Computed values

DFT (r2SCAN) gives TiO2(10-1) surface (P21/m) a specific surface energy of 0.41 J m-2. Measurements on TiO2 (rutile, P42/mnm) find a mean surface energy of 2.2 J/m² (surface enthalpy).

r²SCAN+rVV10 predicts that the (102) surface of LiMgCdAlTe4 (I-4) has a specific surface energy of 0.46 J m-2.

DFT (r2SCAN) gives Li3CuHgZnSnSiS8(110) surface (P2) a specific surface energy of 0.49 J m-2.

DFT (r2SCAN) predicts that Mg15AlTe8Se8(100) surface (Cm) has a specific surface energy of 0.44 J m-2.

r²SCAN+rVV10 predicts that Lu2CdSe4(110) surface (Imma) has a specific surface energy of 0.51 J m-2.

DFT (r2SCAN) gives Ni3Pd2Ga10(0001) surface (R-3m) (no spin) a specific surface energy of 1.01 J m-2.

DFT (r2SCAN) predicts that SrAl2Ge2(001) surface (I4/mmm) (another cut) has a specific surface energy of 0.97 J m-2.

r²SCAN+rVV10 predicts that KPb14MoS16(001) surface (I4/mmm) has a specific surface energy of 0.39 J m-2.

r²SCAN+rVV10 predicts that Sr3LaO4(001) surface (P4/mmm) has a specific surface energy of 0.66 J m-2.

DFT (r2SCAN) gives the (110) surface of Ac3GeS2 (I4/mmm) a specific surface energy of 0.58 J m-2.

DFT (r2SCAN) predicts that La3ErO6(0001) surface (R-3) has a specific surface energy of 1.05 J m-2.

DFT (r2SCAN) predicts that the (103) surface of LiTa3Os4 (I41/amd) has a specific surface energy of 3.19 J m-2.

r²SCAN+rVV10 predicts that the (011) surface of (C3AsN3F8)3(C3AsN3IF7) (P1) has a specific surface energy of 0.11 J m-2.

r²SCAN+rVV10 gives LuCdAsSe(011) surface (Pnma) a specific surface energy of 0.70 J m-2.

DFT (r2SCAN) predicts that Ni3Al2Si3(101) surface (Pmmn) (no spin) has a specific surface energy of 1.64 J m-2.

DFT (r2SCAN) predicts that Al16AsP15(001) surface (P2/m) has a specific surface energy of 0.33 J m-2.

DFT (r2SCAN) predicts that ScGa3N4(11-1) surface (Cm) has a specific surface energy of 1.61 J m-2.

DFT (r2SCAN) predicts that NaCaSbO4(011) surface (Pnma) has a specific surface energy of 1.17 J m-2.

DFT (r2SCAN) gives BeZnGe2As4(114) surface (I-4) (remark: may be polar) a specific surface energy of 0.90 J m-2.

DFT (r2SCAN) gives the (11-20) surface of wurtzite ZnS (P63mc) a specific surface energy of 0.50 J m-2.

r²SCAN+rVV10 gives CsNO3(201) surface (Pnma) a specific surface energy of 0.23 J m-2.

DFT (r2SCAN) gives Ag5Ga6O12(10-2) surface (P21/m) a specific surface energy of 0.98 J m-2.

DFT (r2SCAN) gives Heusler AgAuZn2(331) surface a specific surface energy of 1.01 J m-2.

DFT (r2SCAN) gives Li4ZnTeO6(010) surface (C2/c) a specific surface energy of 0.96 J m-2.

DFT (r2SCAN) predicts that Ca4Bi6O13(010) surface (Amm2) has a specific surface energy of 0.34 J m-2.

DFT (r2SCAN) gives TiTcGe(11-21) surface (P-62m) a specific surface energy of 2.17 J m-2.

DFT (r2SCAN) predicts that Ba2Au2Ge(011) surface (Immm) has a specific surface energy of 0.52 J m-2.

DFT (r2SCAN) gives the (131) surface of Y6RhSe5 (C2/m) a specific surface energy of 0.70 J m-2.

r²SCAN+rVV10 predicts that Al4Sb3As(230) surface (Pmn21) has a specific surface energy of 0.73 J m-2.

r²SCAN+rVV10 gives Lu5Ag2Sb(213) surface (I4/mcm) a specific surface energy of 1.41 J m-2.

DFT (r2SCAN) predicts that MgPt3(221) surface (Pm-3m) has a specific surface energy of 1.80 J m-2.

DFT (r2SCAN) predicts that Y2O2Te(001) surface (I4/mmm) has a specific surface energy of 0.70 J m-2.